DFT results

Formula & Space group & System & Functional & Result \\
\hline
palmierite-type strontium orthovanadate & - & - & r²SCAN+U & incompressibility 91 GPa \\
BaCa2Ru2O7 & Cmc21 & (100) surface & r²SCAN & E$_{surf}$ 0.94 J m-2 \\